DFT results

| Formula | Space group | Case | Theory | Result |
|---|---|---|---|---|
| AgCu6 | R-3 | Zn substituting for Ag, 1 in 4 | DFT-HSE06 | density of states within about 0.4 eV of the Fermi level 0.230 states/eV per atom |
| tetragonal Zr4RhGe | I422, no. 97 | Y at the Zr position (YZr), substituted fraction x = 1/16 | r2SCAN+SOC | density of states within about 0.4 eV of the Fermi level 0.936 states/eV per atom |
| monoclinic AgIBr2 | C2/m, no. 12 | - | DFT-PBEsol | volume 29.9 Å³ per atom |
| Ca3NiAl3Si2 | P-62m | (10-10) surface, 17.7 Å film | DFT-HSE06 | density of states within about 0.2 eV of the Fermi level 0.439 states/eV per atom |